We ran r2SCAN on a Zn atom (bonded to 4 O; 2.87 Å from the defect) at interstitial H (charge +1; as a hydroxyl; nearest metals Zn at 2.5 Å, Zn at 2.6 Å, Zn at 2.6 Å, Zn at 2.7 Å and Zn at 2.9 Å) in non-crystalline In-Zn oxide of metal composition In:Zn = 1:2 (remark: such values missed their lab check; a learned potential made the glass) and found that its quadrupole coupling C_Q of ⁶⁷Zn is -20.3 MHz and its field-gradient asymmetry η is 0.32.